First-principles data

FeNiAs4 in R-3m
functional: GGA-PBEsol
formation energy: -0.1 eV/atom

LiNbO2 in P6_3/mmc, hexagonal, Cl substitutional on O (Cl_O), 1 in 16
functional: SevenNet-0+D3(BJ) (machine-learned potential)
substitution energy: 3.0 eV

HfZrO4 in Pc, monoclinic, neutral Zr antisite on the Hf site (Zr_Hf), 24-atom cell, from the pure elements
functional: MACE-MPA-0 (machine-learned potential)
formation energy: 0.6 eV

ScAl in R-3m, rhombohedral, neutral interstitial H (H_i), under +4.5% of biaxial strain in the (111) plane, 32-atom cell
functional: GGA-PBEsol
largest shift of a host atom: 0.340 Å

InGaPSb in P3m1, trigonal, (11-20) slab, 6.3 Å film
functional: GGA-PBEsol
electron affinity: 4.7 eV

InGa2Al2As5 in R3m, rhombohedral
functional: GGA-PBEsol
lattice constant a: 4.075 Å
lattice constant c: 49.99 Å

hexagonal close-packed Ru, (10-10) slab, 18.6 Å film
functional: GGA-PBE
remark: doubtful: it includes the strain energy of another functional's geometry
surface energy: 3.0 J/m2

Ti5Al2C3 MAX phase, Hf substitutional on Ti (Hf_Ti) (site 1 of 3), 1 in 20
functional: GGA-PBE
remark: doubtful: it includes the strain energy of another functional's geometry
substitution energy: 0.3 eV